DFT results

Within optB88-vdW, Be2Se3TeZn2 (Pm) ((100) biaxial strain, ε_∥ = +2%, ε_⊥ = 0) is found to have an energy relative to the unstrained structure of 7.717 meV atom⁻¹ and an average of the two in-plane principal stresses (tension taken as positive) of 2.733 GPa. Within PET-OMAD-S (machine-learned potential), NbIr3 (Pm-3m) (+3% uniaxial strain along [111], other dimensions held) is found to have a lowest optical-branch frequency at the BZ center (negative for an imaginary mode) of 114.0 cm-1. CVZr2 (P-6m2) was studied in r²SCAN, where its density of electronic states g(E) within roughly 0.2 eV on either side of the Fermi level equals 1.002 states/eV per atom. Within WC, ordered Al0.75In0.25Se (Pm-3m) (-0.8% [110] uniaxial strain) (remark: doubtful) is found to have a density of electronic states g(E) within roughly 0.2 eV on either side of the Fermi level of 0.492 states/eV per atom.